With r²SCAN, we obtain for a Zn atom (bonded to 5 O; to 4 O without the defect; 2.69 Å from the defect) at interstitial H (charge -1; as a hydroxyl; nearest metals Zn at 2.3 Å, Ga at 2.4 Å, Zn at 2.6 Å, Ga at 2.7 Å and Zn at 2.7 Å) in non-crystalline InGaZnO4 (remark: not checked against measurements; a learned potential made the glass; the structure isn't a minimum in HSE06; it may ionize in a larger cell; metals trap two of the electrons, and in HSE06 such forms are almost never as stable as charge +1; includes a lasting rearrangement of the glass; without the cell's charged background, about 0.2 eV higher per unit of positive charge; with the core hole its sign may differ) an initial-state Zn 1s core-level binding energy shift relative to the Zn average in the defect-free film of 0.01 eV and an initial-state Zn 1s core-level shift (CLS) from the same atom's binding energy in the pristine structure of -0.20 eV. With r²SCAN, we obtain for a Zn atom (neighbours O at 1.93, 1.99, 2.00 and 2.01 Å; nearest metal Ga at 3.03 Å) in amorphous phase of In-Ga-Zn-O with 1:2:1 cation stoichiometry (quenched, defect-free, sample ID 1) (remark: not checked against measurements; a learned potential made the glass) an initial-state Zn 1s core-level binding energy shift relative to the Zn average in the defect-free film of 0.04 eV. With r²SCAN, we obtain for a Zn atom (bonded to 5 O; 3.89 Å from the defect) at interstitial H (charge -1; as H on metal; nearest metals In at 1.9 Å, In at 2.0 Å, In at 2.7 Å, In at 2.9 Å and In at 3.4 Å) in amorphous In-Zn oxide (In:Zn = 5:1) (remark: not checked against measurements; a learned potential made the glass; usually not the lowest form at this charge; includes a lasting rearrangement of the glass; without the cell's charged background, about 0.2 eV higher per unit of positive charge; with the core hole its sign may differ) an initial-state Zn 1s core-level binding energy shift relative to the Zn average in the defect-free film of -0.18 eV and an initial-state Zn 1s core-level shift (CLS) from the same atom's binding energy in the pristine structure of -0.07 eV. With r²SCAN, we obtain for a Zn atom (bonded to 4 O; 3.48 Å from the defect) at an O vacancy (charge 0; the missing O was bonded to 1 In and 2 Ga; nearest metals In at 1.4 Å, Ga at 2.0 Å, Ga at 2.5 Å, Zn at 3.5 Å and Ga at 3.5 Å) in amorphous phase of In-Ga-Zn-O with 2:3:1 cation stoichiometry (remark: not checked against measurements; a learned potential made the glass; with the core hole its sign may differ) an initial-state Zn 1s core-level binding energy shift relative to the Zn average in the defect-free film of -0.21 eV and an initial-state Zn 1s core-level shift (CLS) from the same atom's binding energy in the pristine structure of 0.09 eV. Calculations on a Zn atom (bonded to 5 O; 2.60 Å from the defect) at interstitial H (charge -1; as a hydroxyl; nearest metals Zn at 2.3 Å, Zn at 2.6 Å, Zn at 2.6 Å, Zn at 2.6 Å and Zn at 2.7 Å) in amorphous In-Zn oxide (In:Zn = 1:2) with r²SCAN (remark: not checked against measurements; a learned potential made the glass; it may ionize in a larger cell; metals trap two of the electrons, and in HSE06 such forms are almost never as stable as charge +1; without the cell's charged background, about 0.2 eV higher per unit of positive charge; with the core hole its sign may differ) yield an initial-state Zn 1s core-level binding energy shift relative to the Zn average in the defect-free film of 0.05 eV and an initial-state Zn 1s core-level shift (CLS) from the same atom's binding energy in the pristine structure of 0.16 eV. Calculations on a Zn atom (bonded to 5 O; 2.93 Å from the defect) at interstitial H (charge -1; as a hydroxyl; nearest metals Zn at 2.3 Å, Zn at 2.4 Å, Ga at 2.4 Å, Zn at 2.7 Å and Zn at 2.9 Å) in amorphous In-Ga-Zn oxide (In:Ga:Zn = 1:3:6) with r²SCAN (remark: not checked against measurements; a learned potential made the glass; metals trap two of the electrons, and in HSE06 such forms are almost never as stable as charge +1; without the cell's charged background, about 0.2 eV higher per unit of positive charge; with the core hole its sign may differ) yield an initial-state Zn 1s core-level binding energy shift relative to the Zn average in the defect-free film of -0.38 eV and an initial-state Zn 1s core-level shift (CLS) from the same atom's binding energy in the pristine structure of 0.20 eV. With r²SCAN, we obtain for a Zn atom (neighbours O at 1.91, 1.92 and 1.95 Å; H at 1.66 Å; nearest metal Zn at 2.81 Å; 1.66 Å from the defect) at an O vacancy holding two H (charge 0; as two H on metals; the missing O was bonded to 2 Ga and 1 Zn; nearest metals Ga at 1.8 Å, Zn at 2.0 Å, Zn at 2.5 Å, Zn at 2.6 Å and Zn at 3.5 Å) in a-GaZnO (Ga:Zn = 1:2) (remark: not checked against measurements; a learned potential made the glass; includes a lasting rearrangement of the glass; with the core hole its sign may differ) an initial-state Zn 1s core-level binding energy shift relative to the Zn average in the defect-free film of 0.11 eV and an initial-state Zn 1s core-level shift (CLS) from the same atom's binding energy in the pristine structure of -0.12 eV. With r²SCAN, we obtain for a Zn atom (bonded to 4 O; 3.30 Å from the defect) at interstitial H (charge -1; as H on metal; nearest metals Zn at 1.7 Å, Zn at 1.8 Å, In at 2.2 Å, Zn at 3.3 Å and Zn at 3.3 Å) in a-InZnO (In:Zn = 1:1) (remark: not checked against measurements; a learned potential made the glass; usually not the lowest form at this charge; includes a lasting rearrangement of the glass; without the cell's charged background, about 0.2 eV higher per unit of positive charge; with the core hole its sign may differ) an initial-state Zn 1s core-level binding energy shift relative to the Zn average in the defect-free film of 0.34 eV and an initial-state Zn 1s core-level shift (CLS) from the same atom's binding energy in the pristine structure of 0.14 eV. With r²SCAN, we obtain for a Zn atom (bonded to 4 O; to 5 O without the defect; 3.80 Å from the defect) at an O vacancy holding one H (charge +1; as H on metal; the missing O was bonded to 1 In, 1 Ga and 2 Zn; nearest metals Zn at 1.9 Å, Ga at 1.9 Å, In at 2.2 Å, Zn at 2.4 Å and In at 3.4 Å) in amorphous In-Ga-Zn oxide (In:Ga:Zn = 1:1:2) (remark: not checked against measurements; a learned potential made the glass; without the cell's charged background, about 0.2 eV higher per unit of positive charge; with the core hole its sign may differ) an initial-state Zn 1s core-level binding energy shift relative to the Zn average in the defect-free film of -0.06 eV and an initial-state Zn 1s core-level shift (CLS) from the same atom's binding energy in the pristine structure of 0.14 eV. Calculations on a Zn atom (bonded to 4 O; 2.60 Å from the defect) at interstitial H (charge +1; as a hydroxyl; nearest metals Zn at 2.3 Å, Ga at 2.4 Å, Zn at 2.6 Å, Zn at 2.8 Å and Ga at 3.1 Å) in a-GaZnO (Ga:Zn = 2:1) with r²SCAN (remark: not checked against measurements; a learned potential made the glass; without the cell's charged background, about 0.2 eV higher per unit of positive charge; with the core hole its sign may differ) yield an initial-state Zn 1s core-level binding energy shift relative to the Zn average in the defect-free film of -0.15 eV and an initial-state Zn 1s core-level shift (CLS) from the same atom's binding energy in the pristine structure of 0.34 eV. Calculations on a Zn atom (neighbours O at 1.91, 1.94, 1.98 and 2.08 Å; nearest metal Ga at 2.88 Å) in amorphous In-Ga-Zn oxide (In:Ga:Zn = 3:1:2) (defect-free, quenched sample 6) with r²SCAN (remark: not checked against measurements; a learned potential made the glass) yield an initial-state Zn 1s core-level binding energy shift relative to the Zn average in the defect-free film of -0.35 eV. Calculations on a Zn atom (bonded to 5 O; 3.75 Å from the defect) at an O vacancy holding one H (charge -1; as H on metal; the missing O was bonded to 1 In and 3 Zn; nearest metals In at 1.4 Å, Zn at 1.8 Å, Zn at 2.1 Å, Zn at 2.7 Å and Zn at 3.3 Å) in a-InZnO (In:Zn = 1:3) with r²SCAN (remark: not checked against measurements; a learned potential made the glass; it may ionize in a larger cell; metals trap two of the electrons, and in HSE06 such forms are almost never as stable as charge +1; without the cell's charged background, about 0.2 eV higher per unit of positive charge; with the core hole its sign may differ) yield an initial-state Zn 1s core-level binding energy shift relative to the Zn average in the defect-free film of -0.64 eV and an initial-state Zn 1s core-level shift (CLS) from the same atom's binding energy in the pristine structure of 0.04 eV. With r²SCAN, we obtain for a Zn atom (bonded to 4 O; to 5 O without the defect; 3.91 Å from the defect) at interstitial H (charge +1; as a hydroxyl; nearest metals Zn at 2.5 Å, Zn at 2.6 Å, In at 2.7 Å, In at 3.0 Å and Zn at 3.3 Å) in amorphous In-Ga-Zn oxide (In:Ga:Zn = 5:1:6) (remark: not checked against measurements; a learned potential made the glass; without the cell's charged background, about 0.2 eV higher per unit of positive charge; with the core hole its sign may differ) an initial-state Zn 1s core-level binding energy shift relative to the Zn average in the defect-free film of 0.35 eV and an initial-state Zn 1s core-level shift (CLS) from the same atom's binding energy in the pristine structure of 0.05 eV. Calculations on a Zn atom (bonded to 4 O; 2.45 Å from the defect) at interstitial H (charge +1; as a hydroxyl; nearest metals Zn at 2.4 Å, Zn at 2.5 Å, In at 2.8 Å, Ga at 3.0 Å and In at 3.1 Å) in amorphous phase of In-Ga-Zn-O with 2:1:2 cation stoichiometry with r²SCAN (remark: not checked against measurements; a learned potential made the glass; without the cell's charged background, about 0.2 eV higher per unit of positive charge; with the core hole its sign may differ) yield an initial-state Zn 1s core-level binding energy shift relative to the Zn average in the defect-free film of -0.05 eV and an initial-state Zn 1s core-level shift (CLS) from the same atom's binding energy in the pristine structure of 0.50 eV. Calculations on a Zn atom (bonded to 5 O; to 6 O without the defect; 3.96 Å from the defect) at interstitial H (charge +1; as a hydroxyl; nearest metals In at 2.4 Å, In at 2.6 Å, Ga at 2.7 Å, In at 3.1 Å and In at 3.3 Å) in amorphous In-Ga-Zn oxide (In:Ga:Zn = 2:2:1) with r²SCAN (remark: not checked against measurements; a learned potential made the glass; includes a lasting rearrangement of the glass; without the cell's charged background, about 0.2 eV higher per unit of positive charge; with the core hole its sign may differ) yield an initial-state Zn 1s core-level binding energy shift relative to the Zn average in the defect-free film of 0.10 eV and an initial-state Zn 1s core-level shift (CLS) from the same atom's binding energy in the pristine structure of 0.18 eV. With r²SCAN, we obtain for a Zn atom (bonded to 4 O; 2.28 Å from the defect) at interstitial H (charge -1; as H on metal; nearest metals Zn at 1.7 Å, Zn at 1.9 Å, Zn at 2.3 Å, Zn at 2.6 Å and Zn at 3.1 Å) in a-InZnO (In:Zn = 1:5) (remark: not checked against measurements; a learned potential made the glass; usually not the lowest form at this charge; without the cell's charged background, about 0.2 eV higher per unit of positive charge; with the core hole its sign may differ) an initial-state Zn 1s core-level binding energy shift relative to the Zn average in the defect-free film of -0.21 eV and an initial-state Zn 1s core-level shift (CLS) from the same atom's binding energy in the pristine structure of -0.01 eV.